We ran DFT (r2SCAN) on Au3Ag2Pt2 (C2/m) and found that its lightness (L*) is 82, its a* value is 2, its CIELAB b* is 5 and its chroma (C*_ab) is 5. We ran DFT (r2SCAN) on PdCa2F6 (P42/mnm) and found that its electron density-of-states effective mass is 40 m0, its effective density of states in the conduction band at 300 K is 6.2e+21 cm⁻³, its energy separation to the next conduction band of the same spin is 0.00 eV, its m_dh* is 33 m0, its hole effective density of states (Nv) at 300 K is 4.7e+21 cm⁻³ and its separation of the two highest valence bands in the VBM spin channel is 0.00 eV. We ran DFT (r2SCAN) on ScFePt6 (P4/mmm) and found that its minimum Fe–Pt interatomic distance is 2.74 Å, its nearest-neighbour Pt–Pt distance is 2.74 Å and its minimum Sc–Pt interatomic distance is 2.78 Å. We ran DFT (r2SCAN) on Au4Cu2Pd3 (C2/m) and found that its second-order elastic constant C44 is 65.9 GPa, its second-order elastic constant C55 is 58.5 GPa, its second-order elastic constant C66 is 58.9 GPa, its second-order elastic constant C15 is 0.7 GPa, its second-order elastic constant C25 is -0.7 GPa and its second-order elastic constant C35 is 0.2 GPa. When Li5SbS4 (Immm) is calculated with DFT (r2SCAN), the VB1–VB2 splitting is 1.63 eV. When Cu2Sr3O7 (I4/mmm) is calculated with hybrid DFT (HSE06), the largest unsigned sphere-projected magnetic moment among copper sites is 0.21 Bohr magnetons. When Sn3GaSr2 (Cm) is calculated with DFT (r2SCAN), the density of states at the Fermi level with spin-orbit coupling is 0.36 per eV per atom. When Co2HgKCl8 (P-1) is calculated with r2SCAN+U+rVV10, the V_zz at the K nucleus is -0.41 ×10²¹ V/m², the η of the EFG at K is 0.81, the K quadrupolar coupling magnitude is 0.599 MHz, the highest K NQR frequency is 0.330 MHz, the V_zz at the Co nucleus is -5.03 ×10²¹ V/m² and the η of the EFG at Co is 0.13. We ran DFT (r2SCAN) on K2LiTa6O24P3 (P1) and found that its per-atom electron population of the occupied O(2p) states is 5.0 and its normalized first moment of the occupied O 2p projected density of states about the VBM is -2.56 eV. When Au2Cu3Ge (Cmmm) is calculated with DFT (r2SCAN), the 400–700 nm absorption cross section per volume of a sphere in water in the small-particle limit is 19 μm²/μm³ and the 700–1350 nm absorption cross section per volume of a sphere in water in the small-particle limit is 2.7 μm²/μm³. When Mo4W (C2/m) is calculated with DFT (r2SCAN), the Fermi-level density of states is 0.52 per eV per atom. When YIrSi (Pnma) is calculated with DFT (r2SCAN), the ε′(633 nm) is 7.2 and the ε_2 at 633 nm is 13.